Calculated properties

Compound, Symmetry, System, Theory, Energy of formation [eV]
Zr10MnSb5, "C2, monoclinic", "neutral Zr vacancy (V_Zr) (15-fold site), 32-atom cell, chemical potentials of the pure elements", MACE-MPA-0 (machine-learned potential), 2.0